Calculated properties

Within GGA-PBE, the gallium chromium molybdenum selenide GaCr3MoSe8 (space group Cm, no. 8) is found to have a magnetic moment of 0.2 μ_B/atom. NaCa2TiO4 (space group Cmmm) was studied in r²SCAN, where its magnetic moment equals 0.0 μ_B/atom. Within r²SCAN, the lithium magnesium iron fluoride LiMgFeF6 (space group P-31c, no. 163) is found to have a magnetic moment of 0.0 μ_B/atom. Within GGA-PBE, DyNiGe (space group Pnma) (remark: 4f moments left out) is found to have a magnetic moment of 0.0 μ_B/atom. Within r²SCAN, the cerium magnesium ruthenium boride CeMgRu2B8 (space group Amm2, no. 38) is found to have a magnetic moment of 0.0 μ_B/atom. the niobium manganese boride NbMnB (space group P-62m, no. 189) was studied in r²SCAN, where its magnetic moment equals 0.0 μ_B/atom. Na2NiPdF6 (space group R3) was studied in r²SCAN, where its magnetic moment equals 0.0 μ_B/atom. FeOCl (space group Pmmn) was studied in r2SCAN+rVV10, where its magnetic moment equals 0.0 μ_B/atom. Within r²SCAN, the Lu-Co-Ni-Al compound Lu6Co6Ni16Al (space group R-3m, no. 166) is found to have a magnetic moment of 0.4 μ_B/atom. the lutetium tantalum oxide Lu4Ta2O11 (space group Cm, no. 8) was studied in GGA-PBE, where its magnetic moment equals 0.0 μ_B/atom. NH4CuCl3 (space group P222) was studied in r2SCAN+rVV10, where its magnetic moment equals 0.0 μ_B/atom. Within r²SCAN, La2Mo5O2N7 (space group P4/mmm) is found to have a magnetic moment of 0.0 μ_B/atom. Within GGA-PBE, HfNbMo (space group P4122) is found to have a magnetic moment of 0.0 μ_B/atom. the potassium copper silver phosphide K3CuAg2P2 (space group C2/m, no. 12) was studied in HSE, where its magnetic moment equals 0.0 μ_B/atom. the sodium gold fluoride NaAuF6 (space group R-3, no. 148) was studied in r²SCAN, where its magnetic moment equals 0.0 μ_B/atom. Cr2AlB2 MAB phase was studied in r²SCAN, where its magnetic moment equals 0.0 μ_B/atom.